First-principles data

DFT (LDA) predicts that antipolar orthorhombic (Pbca) Hf0.5Zr0.5O2 with Gd on 12.5% of the cation sites and compensating vacancies on 3.12% of the O sites (clamped to the polar phase's (001) plane at -2% biaxial strain, in its own lowest orientation, one quasi-random Hf14Zr14Gd4O62 cell) (remark: not checked against measurements) has an energy above the polar Pca2_1 film of -30.2 meV per formula unit.
r2SCAN with semicore states predicts that an O atom (bonded to 4 In at 2.10 to 2.20 Å) in amorphous In-Ga-O with In:Ga = 3:1 (quenched sample no. 7, free of defects) (remark: such values missed their lab check; a learned potential made the glass) has a ¹⁷O quadrupole coupling constant (C_Q) of 1.64 MHz.
transition-state theory on HSE06-D3(BJ)//r2SCAN+rVV10 gives the etch step (*Ge)SiH2F + HF(g) → *GeH + SiH2F2(g) (HF breaking the last Si-Ge back bond) on Ge(111) surface with each topmost Ge atom bonded to one H atom (cell area 1.25 nm²) (remark: r2SCAN+rVV10 missed its lab check on barriers) a log₁₀ of the barrier-crossing rate (s⁻¹ per free site) from the gas phase at 25 °C and 1 Torr of -17.3, a log₁₀ of the barrier-crossing rate (s⁻¹ per free site) from the gas phase at 250 °C and 1 Torr of -8.9, a log₁₀ of the barrier-crossing rate (s⁻¹ per free site) from the gas phase at 600 °C and 1 Torr of -4.3, a log₁₀[k(25 °C)/s⁻¹] for reaction from the adsorbed complex of -12.0 and a log₁₀[k(250 °C)/s⁻¹] for reaction from the adsorbed complex of -1.9.
DFT-HSE06 gives an In vacancy complexed with a S dopant on an As site in CuAu-type InGaAs$_{2}$ (ordered alloy, lowest-energy configuration for each charge state) (remark: not checked against measurements) a ΔE$_{f}$ (q = -1, E$_{F}$ = E$_{VBM}$) at a hydrostatic volume change ΔV/V$_{0}$ = -1.5% of -179 meV, a ΔE$_{f}$ (q = -1, E$_{F}$ = E$_{VBM}$) at a hydrostatic volume change ΔV/V$_{0}$ = +1.5% of 156 meV, a formation energy at -2% (001) biaxial strain relative to the unstrained crystal, charge state -1, Fermi level at the valence band maximum of -517 meV, a formation energy at +2% (001) biaxial strain relative to the unstrained crystal, charge state -1, Fermi level at the valence band maximum of 356 meV, a formation enthalpy change of the defect in charge state -1 with uniaxial loading along the tetragonal-cell [100] direction to -1% strain, preferred orientation, Fermi energy at the valence-band edge of -204 meV and a formation enthalpy change of the defect in charge state -1 with uniaxial loading along the tetragonal-cell [100] direction to +1% strain, preferred orientation, Fermi energy at the valence-band edge of 25 meV.